{"compound": "Hf3P2", "space_group": "Pnma", "system": "(100) surface", "method": "DFT (r2SCAN)", "surface energy [J/m2]": 1.83}
{"compound": "half-Heusler LuPtBi(100) surface", "method": "r2SCAN+rVV10", "surface energy [J/m2]": 1.40}
{"compound": "Sc3FeC4(001) surface", "space_group": "Immm, orthorhombic", "system": "no spin", "method": "DFT (r2SCAN)", "surface energy [J/m2]": 1.95}
{"compound": "PbMg2I6", "space_group": "P-3m1", "system": "(11-20) surface", "method": "r2SCAN+rVV10", "remark": "perhaps lowered by a distortion", "surface energy [J/m2]": 0.12}
{"compound": "LiLu2Os(110) surface", "space_group": "Fm-3m, cubic", "method": "DFT (r2SCAN)", "surface energy [J/m2]": 1.50}
{"compound": "ThCr2Si2-type LuIr2Si2(103) surface", "method": "r2SCAN+rVV10", "surface energy [J/m2]": 2.19}
{"compound": "Ir3Ga(111) surface", "space_group": "I4/mmm, tetragonal", "method": "DFT (r2SCAN)", "surface energy [J/m2]": 2.15}
{"compound": "RaNiSi", "space_group": "Pnma", "system": "(103) surface, no spin", "method": "DFT (r2SCAN)", "surface energy [J/m2]": 0.72}
{"compound": "CeTe (cerium monotelluride)", "space_group": "Fm-3m, cubic", "system": "(100) surface", "method": "DFT-PBE", "surface energy [J/m2]": 0.40}
{"compound": "HfIrSi(210) surface", "space_group": "Pnma, orthorhombic", "method": "DFT (r2SCAN)", "surface energy [J/m2]": 2.20}
{"compound": "AlTaO4 (aluminum tantalate)", "space_group": "I4_1md, tetragonal", "system": "(110) surface", "method": "DFT (r2SCAN)", "surface energy [J/m2]": 1.32}
{"compound": "Ag7Sb(001) surface", "space_group": "Pmmn, orthorhombic", "method": "DFT (r2SCAN)", "surface energy [J/m2]": 0.45}
{"compound": "BH2 (boron dihydride)", "space_group": "I4_1, tetragonal", "system": "(100) surface", "method": "r2SCAN+rVV10", "surface energy [J/m2]": 0.53}
{"compound": "SrBeSi(0001) surface", "space_group": "P6_3/mmc, hexagonal", "method": "DFT-PBE", "surface energy [J/m2]": 1.07}
{"compound": "TlF", "space_group": "Pbcm", "system": "(101) surface", "method": "r2SCAN+rVV10", "surface energy [J/m2]": 0.29}
{"compound": "NaLiPtGa", "space_group": "F-43m", "system": "(100) surface", "method": "r2SCAN+rVV10", "surface energy [J/m2]": 0.68}
{"compound": "CsOs2P2(001) surface", "space_group": "I4/mmm, tetragonal", "method": "r2SCAN+rVV10", "surface energy [J/m2]": 0.53}
{"compound": "Rb2Zn3O4(112) surface", "space_group": "Ibam, orthorhombic", "method": "r2SCAN+rVV10", "surface energy [J/m2]": 0.70}
{"compound": "SrBe2N2", "space_group": "I4/mcm", "system": "(001) surface", "method": "r2SCAN+rVV10", "surface energy [J/m2]": 1.29}
{"compound": "La3ThN4(100) surface", "space_group": "Pm-3m, cubic", "method": "DFT (r2SCAN)", "surface energy [J/m2]": 0.69}
{"compound": "BaAu(110) surface", "space_group": "Pm-3m, cubic", "method": "DFT-PBE", "surface energy [J/m2]": 0.41}
{"compound": "BaNi2Si2", "space_group": "I4/mmm", "system": "(001) surface, no spin", "method": "DFT (r2SCAN)", "surface energy [J/m2]": 0.88}
{"compound": "YTa5Ru4(001) surface", "space_group": "P4/mmm, tetragonal", "system": "another cut", "method": "DFT (r2SCAN)", "surface energy [J/m2]": 1.86}
{"compound": "CsPt2Ge2(001) surface", "space_group": "I4/mmm, tetragonal", "method": "DFT-PBE", "surface energy [J/m2]": 0.23}